First-principles data

compound	symmetry	case	theory	result
La2Ir5PtCd	Cm	at 5 GPa	r2SCAN	maximum distance from La to its first-shell neighbors 3.861 Å; volume strain ε_V -3.066 %
BaLaCuS2Se	Cmcm	-1.5% biaxial strain in the (100) plane	r2SCAN	maximum distance from La to its first-shell neighbors 2.924 Å; perpendicular strain ε_⊥ along the (100) normal 0.780 %